{"formula": "amorphous In-Ga-Zn-O (In:Ga:Zn = 10:1:1)", "case": "In atom (bonded to 5 O at 2.05 to 2.29 Å), quenched, defect-free, sample ID 1", "xc": "HSE06 on r²SCAN geometries", "remark": "such values missed their lab check, which had only other elements; a learned potential made the glass", "¹¹⁵In quadrupole coupling C_Q (eQV_zz/h) [MHz]": 204}
{"formula": "amorphous InGaZnO4", "case": "In atom (bonded to 6 O at 2.10 to 2.43 Å) (the higher in coupling of 2 such), defect-free, quenched sample 6", "xc": "DFT (r2SCAN)", "remark": "such values missed their lab check, which had only other elements; a learned potential made the glass", "¹¹⁵In quadrupole coupling C_Q (eQV_zz/h) [MHz]": 175, "electric-field-gradient (EFG) asymmetry η": 0.67}
{"formula": "amorphous In-Ga-Zn oxide (In:Ga:Zn = 4:2:3)", "case": "In atom (bonded to 6 O at 2.08 to 2.40 Å) (the lower in coupling of 2 such), defect-free, quenched sample 2", "xc": "HSE06 on r²SCAN geometries", "remark": "such values missed their lab check, which had only other elements; a learned potential made the glass", "¹¹⁵In quadrupole coupling C_Q (eQV_zz/h) [MHz]": -267}